{"compound": "cubic boron monoarsenide", "space_group": "F-43m", "system": "molybdenum in an interstitial position", "method": "HSE", "distance from the Mo atom to its nearest neighbour, B (charge +1) [Å]": 2.07, "distance from the Mo atom to its nearest neighbour, B (charge 0) [Å]": 2.09}